Na2Sb2Se3S [Pm]; LAK; electron band mass 0.25 m_e
manganese aluminum [Pm-3m], Fe_Mn, sublattice concentration 1/16; PBEsol; electronic density of states near the Fermi level (within about 0.4 eV) 0.931 states/eV per atom; spin polarization near the Fermi level -71.91 %; total spin magnetic moment of the cell 28.43 μ_B; largest on-site spin moment 2.170 μ_B